| Crystal | Case | Functional | dNN(Pt–P) at q = +2 [Å] | dNN(Pt–P) at q = +1 [Å] | dNN(Pt–P) at q = 0 [Å] |
|---|---|---|---|---|---|
| InP (indium monophosphide) | Pt_i center | r2SCAN+rVV10 | 2.30 | 2.38 | 2.44 |